Within r2SCAN, YRhIn4Ga in P4/mmm is found to have an interband ε2 at 3 eV of 13 and an interband ε2 at 5 eV of 6.6.
V2Ru3Pt in I4_1/amd was studied in r2SCAN, where its interband ε2 at 3 eV equals 29 and its interband ε2 at 5 eV equals 7.5.
BaMg3Zn2 in C2/m was studied in r2SCAN, where its interband ε2 at 0.5 eV equals 92, its interband ε2 at 0.75 eV equals 53, its interband ε2 at 1 eV equals 35, its interband ε2 at 1.25 eV equals 22, its interband ε2 at 1.5 eV equals 20 and its interband ε2 at 2 eV equals 16.
CaNi3PdB in P6/mmm was studied in r2SCAN, where its interband ε2 at 0.5 eV equals 61, its interband ε2 at 0.75 eV equals 51, its interband ε2 at 1 eV equals 36, its interband ε2 at 1.25 eV equals 31, its interband ε2 at 1.5 eV equals 19 and its interband ε2 at 2 eV equals 20.
Within r2SCAN, BaLaAu2 in P4/mmm is found to have an interband ε2 at 0.5 eV of 52, an interband ε2 at 0.75 eV of 30, an interband ε2 at 1 eV of 18, an interband ε2 at 1.25 eV of 14, an interband ε2 at 1.5 eV of 11 and an interband ε2 at 2 eV of 10.
Within r2SCAN, Nb4C2PS in P-6m2 is found to have an interband ε2 at 3 eV of 12 and an interband ε2 at 5 eV of 12.
Within r2SCAN, LaNi6Cu6 in Immm is found to have an interband ε2 at 3 eV of 14 and an interband ε2 at 5 eV of 7.2.
Within r2SCAN, Sc3CuGa5 in P-62m is found to have an interband ε2 at 3 eV of 17 and an interband ε2 at 5 eV of 9.7.
Within r2SCAN, Zr2RhGa2 in C2/m is found to have an interband ε2 at 0.5 eV of 61, an interband ε2 at 0.75 eV of 45, an interband ε2 at 1 eV of 39, an interband ε2 at 1.25 eV of 29, an interband ε2 at 1.5 eV of 25 and an interband ε2 at 2 eV of 16.
Nb6MoPt in Pm-3 was studied in r2SCAN, where its interband ε2 at 3 eV equals 18 and its interband ε2 at 5 eV equals 13.
Within r2SCAN+rVV10, Co3RhTe8 in C2/m is found to have an interband ε2 at 3 eV of 10 and an interband ε2 at 5 eV of 6.7.
Within r2SCAN, YScPdAu in F-43m is found to have an interband ε2 at 0.5 eV of 26, an interband ε2 at 0.75 eV of 15, an interband ε2 at 1 eV of 9.3, an interband ε2 at 1.25 eV of 6.0, an interband ε2 at 1.5 eV of 6.9 and an interband ε2 at 2 eV of 7.2.
CaTiIr2Ge in I-4m2 was studied in r2SCAN, where its interband ε2 at 0.5 eV equals 35, its interband ε2 at 0.75 eV equals 23, its interband ε2 at 1 eV equals 24, its interband ε2 at 1.25 eV equals 22, its interband ε2 at 1.5 eV equals 16 and its interband ε2 at 2 eV equals 13.
MnNiZnGa in F-43m was studied in r2SCAN, where its interband ε2 at 3 eV equals 14 and its interband ε2 at 5 eV equals 9.8.
FeIr2Al4 in R-3m was studied in r2SCAN, where its interband ε2 at 0.5 eV equals 43, its interband ε2 at 0.75 eV equals 41, its interband ε2 at 1 eV equals 30, its interband ε2 at 1.25 eV equals 32, its interband ε2 at 1.5 eV equals 29 and its interband ε2 at 2 eV equals 16.
Within r2SCAN, CaCu8As4 in I4/m is found to have an interband ε2 at 3 eV of 13 and an interband ε2 at 5 eV of 7.5.
Within r2SCAN, MgCu5 in P-62m is found to have an interband ε2 at 0.5 eV of 49, an interband ε2 at 0.75 eV of 15, an interband ε2 at 1 eV of 12, an interband ε2 at 1.25 eV of 21, an interband ε2 at 1.5 eV of 19 and an interband ε2 at 2 eV of 7.4.
Within r2SCAN, Mg2ZrPd in Cmcm is found to have an interband ε2 at 3 eV of 8.9 and an interband ε2 at 5 eV of 7.2.
Sc6Ni2Sn in Immm was studied in r2SCAN, where its interband ε2 at 3 eV equals 12 and its interband ε2 at 5 eV equals 7.9.
Sr6ZnIn5 in Cmmm was studied in r2SCAN, where its interband ε2 at 0.5 eV equals 37, its interband ε2 at 0.75 eV equals 18, its interband ε2 at 1 eV equals 14, its interband ε2 at 1.25 eV equals 17, its interband ε2 at 1.5 eV equals 17 and its interband ε2 at 2 eV equals 11.
MgAg2Ga3 in Cmmm was studied in r2SCAN, where its interband ε2 at 3 eV equals 8.6 and its interband ε2 at 5 eV equals 2.8.
Within r2SCAN, Y3Pd2Ga9 in Immm is found to have an interband ε2 at 0.5 eV of 65, an interband ε2 at 0.75 eV of 42, an interband ε2 at 1 eV of 32, an interband ε2 at 1.25 eV of 36, an interband ε2 at 1.5 eV of 33 and an interband ε2 at 2 eV of 33.
La2O in P4/mmm was studied in r2SCAN, where its interband ε2 at 0.5 eV equals 75, its interband ε2 at 0.75 eV equals 37, its interband ε2 at 1 eV equals 29, its interband ε2 at 1.25 eV equals 32, its interband ε2 at 1.5 eV equals 23 and its interband ε2 at 2 eV equals 11.
Within r2SCAN, RhIrSi in F-43m is found to have an interband ε2 at 0.5 eV of 47, an interband ε2 at 0.75 eV of 29, an interband ε2 at 1 eV of 17, an interband ε2 at 1.25 eV of 11, an interband ε2 at 1.5 eV of 8.0 and an interband ε2 at 2 eV of 11.